Calculated properties

crystal & symmetry & case & theory & remark & energy of the lowest-lying plasmon mode for the most conducting or the mean polarization [eV] \\
\hline
AgS2 & Pa-3 & - & r²SCAN, for the best-conducting or the mean polarisation & - & 1.98 \\
BaOs2B2 & I4/mmm & - & r²SCAN+rVV10, for the best-conducting or the mean polarisation & above a zero of ε1 at 1.26 eV that is too damped to count & 13.08 \\
Cu3Se2S & Cmcm & - & r²SCAN+rVV10, for the best-conducting or the mean polarisation & - & 1.81 \\
HgTi2Si2N5 & R-3m & wavelength: 633, thickness: 10 & PBEsol, for the best-conducting or the mean polarisation & - & 14.36 \\